Simulation summary

Compound	Case	Theory	Remark	Result
glassy In2O3	In atom (with a share of the trapped electrons; neighbours O at 2.08, 2.13, 2.17 and 2.59 Å; nearest metal In at 2.89 Å; 1.43 Å from the defect) at an O vacancy holding one H (charge -1; as H on metal; the missing O was bonded to 3 In; nearest metals In at 1.4 Å, In at 1.9 Å, In at 2.3 Å, In at 3.1 Å and In at 3.8 Å)	LAK on r2SCAN geometries	such values missed their lab check, which had only other elements; a learned potential made the glass; metals trap two of the electrons, and in HSE06 such forms are almost never as stable as charge +1	¹¹⁵In quadrupole coupling C_Q (eQV_zz/h) 247 MHz; ηQ 0.76
amorphous In-Ga-Zn oxide (In:Ga:Zn = 10:1:1)	In atom (bonded to 6 O; to 5 O without the defect; 3.09 Å from the defect) at interstitial H (charge -1; as a hydroxyl; nearest metals Ga at 2.4 Å, In at 2.4 Å, Zn at 2.6 Å, In at 2.8 Å and In at 3.1 Å)	HSE06 on r2SCAN geometries	such values missed their lab check, which had only other elements; a learned potential made the glass; metals trap two of the electrons, and in HSE06 such forms are almost never as stable as charge +1; includes a lasting rearrangement of the glass	¹¹⁵In quadrupole coupling C_Q (eQV_zz/h) -184 MHz
amorphous phase of In-Ga-Zn-O with 4:2:3 cation stoichiometry	In atom (bonded to 6 O; 3.13 Å from the defect) at an O vacancy holding two H (charge +2; as one H on metal and a hydroxyl; the missing O was bonded to 3 In; nearest metals In at 2.1 Å, In at 2.5 Å, Zn at 2.8 Å, In at 2.9 Å and Zn at 3.4 Å)	LAK on r2SCAN geometries	such values missed their lab check, which had only other elements; a learned potential made the glass	¹¹⁵In quadrupole coupling C_Q (eQV_zz/h) -112 MHz
amorphous phase of In-Ga-Zn-O with 3:1:1 cation stoichiometry	In atom (bonded to 6 O; 3.77 Å from the defect) at an O vacancy (charge +2; the missing O was bonded to 2 In and 2 Zn; nearest metals In at 2.2 Å, In at 2.3 Å, Zn at 2.4 Å, Zn at 2.8 Å and Zn at 3.0 Å)	r2SCAN	such values missed their lab check, which had only other elements; a learned potential made the glass	¹¹⁵In quadrupole coupling C_Q (eQV_zz/h) -244 MHz; ηQ 0.30
low-density a-InGaZnO4 (ρ = 5.24 g/cm³)	In atom (bonded to 6 O; 2.72 Å from the defect) at an O vacancy holding two H (charge +2; as one H on metal and a hydroxyl; the missing O was bonded to 2 In and 1 Ga; nearest metals Ga at 1.8 Å, In at 2.3 Å, In at 2.4 Å, Ga at 3.2 Å and In at 3.4 Å)	HSE06 on r2SCAN geometries	such values missed their lab check, which had only other elements; a learned potential made the glass	¹¹⁵In quadrupole coupling C_Q (eQV_zz/h) -286 MHz
amorphous phase of In-Ga-Zn-O with 4:1:1 cation stoichiometry	In atom (bonded to 6 O; 3.72 Å from the defect) at an O vacancy holding one H (charge -1; as H on metal; the missing O was bonded to 2 In, 1 Ga and 1 Zn; nearest metals Zn at 1.8 Å, In at 1.8 Å, Zn at 2.5 Å, In at 2.7 Å and In at 3.5 Å)	r2SCAN	such values missed their lab check, which had only other elements; a learned potential made the glass; it may ionize in a larger cell; metals trap two of the electrons, and in HSE06 such forms are almost never as stable as charge +1	¹¹⁵In quadrupole coupling C_Q (eQV_zz/h) 159 MHz; ηQ 0.77
amorphous phase of In-Ga-Zn-O with 3:1:2 cation stoichiometry	In atom (bonded to 6 O; 3.26 Å from the defect) at interstitial H (charge -1; as H on metal; nearest metals Ga at 1.8 Å, In at 1.8 Å, Zn at 2.9 Å, In at 3.0 Å and In at 3.3 Å)	r2SCAN	such values missed their lab check, which had only other elements; a learned potential made the glass; usually not the lowest form at this charge; the sign means little, as η is near 1	¹¹⁵In quadrupole coupling C_Q (eQV_zz/h) 336 MHz; ηQ 0.94
amorphous In-Ga-Zn oxide (In:Ga:Zn = 2:2:1)	In atom (bonded to 6 O; 3.89 Å from the defect) at interstitial H (charge -1; as H on metal; nearest metals In at 1.8 Å, In at 1.9 Å, Ga at 2.7 Å, Ga at 3.2 Å and In at 3.4 Å)	LAK on r2SCAN geometries	such values missed their lab check, which had only other elements; a learned potential made the glass; usually not the lowest form at this charge; the sign means little, as η is near 1	¹¹⁵In quadrupole coupling C_Q (eQV_zz/h) 151 MHz